{"formula": "bilayer of H-WSTe (Te-W-S from the bottom) on H-WSTe (S-W-Te from the bottom) in AbA BcB stacking", "case": "stacking notation starts at the bottom, capitals mark anions", "xc": "HSE06 on r²SCAN+rVV10 geometries", "remark": "not checked against measurements", "splitting of the top two valence bands at K [meV]": 34, "mean electrostatic potential at the upper layer's atoms minus the lower's [mV]": -14.6}
{"formula": "a bilayer of MoSSe (Se-Mo-S from the bottom) on MoSSe (S-Mo-Se from the bottom) in AbA BcB stacking", "case": "under a vertical pressure of 4 GPa, sites lettered from the bottom, anions in capitals", "xc": "HSE06 on r²SCAN+rVV10 geometries", "remark": "not checked against measurements", "splitting of the top two valence bands at K [meV]": 96, "mean electrostatic potential at the upper layer's atoms minus the lower's [mV]": -72.4}